First-principles data

yttrium silver selenide YAgSe₂ (P2₁2₁2₁, no. 19), (001) slab, outermost layer Se, subsurface YAg, Se and Se by r2SCAN → change in distance of the outermost Se atoms from the slab midplane on relaxation 0.16 Å